With DFT-PBEsol, we obtain for GeSi<sub>2</sub> (I4<sub>1</sub>/amd) ([100] axis strained uniaxially by +2%) (remark: without LO-TO splitting) a top zone-centre optical mode of 481 cm⁻¹.

Calculations on FrLuS2 (P63/mmc) with PET-MAD-S 1.6+D3(BJ) (machine-learned potential) (remark: without LO-TO splitting) yield a top zone-centre optical mode of 290 cm⁻¹.

With MACE-MPA-0 (machine-learned potential), we obtain for SrBa<sub>2</sub>S<sub>3</sub> (Immm) (remark: without LO-TO splitting) a top zone-centre optical mode of 200 cm⁻¹.

Calculations on MoTaAlC (P63mc) with PET-OMat-S (machine-learned potential) (remark: without LO-TO splitting) yield a top zone-centre optical mode of 633 cm⁻¹.

Calculations on Sc2N (I41/amd) with DFT-HSE06 (remark: without LO-TO splitting) yield a top zone-centre optical mode of 468 cm⁻¹.

With SevenNet-0 (machine-learned potential), we obtain for Cd<sub>4</sub>MgO<sub>5</sub> (I4/m) (biaxially strained by -2% in the (100) plane) (remark: without LO-TO splitting) a top zone-centre optical mode of 425 cm⁻¹.

Calculations on GeSn<sub>4</sub>C (Cm) (pressurized to 3 GPa) with DFT-r2SCAN (remark: without LO-TO splitting) yield a top zone-centre optical mode of 623 cm⁻¹.

With DFT-PBEsol, we obtain for CsSiS3 (P-1) (remark: without LO-TO splitting) a top zone-centre optical mode of 549 cm⁻¹.

With DFT-r2SCAN, we obtain for LiLaSTe (R-3m) (biaxially strained by -0.75% in the (10-10) plane) (remark: without LO-TO splitting) a top zone-centre optical mode of 316 cm⁻¹.

With DFT-PBEsol, we obtain for Sc<sub>3</sub>S<sub>2</sub> (R-3m) (shear strain of +4.5% between the [11-20] and [0001] directions) (remark: without LO-TO splitting) a top zone-centre optical mode of 360 cm⁻¹.

With PET-OMAD-S (machine-learned potential), we obtain for SnAlMo<sub>4</sub>C<sub>2</sub> (P-6m2) (remark: without LO-TO splitting) a top zone-centre optical mode of 610 cm⁻¹.

Calculations on Bi<sub>2</sub>O<sub>2</sub>Te (I4/mmm) ((001) biaxial strain, ε<sub>∥</sub> = +1.6%, ε<sub>⊥</sub> = 0) with DFT-PBEsol (remark: without LO-TO splitting) yield a top zone-centre optical mode of 371 cm⁻¹.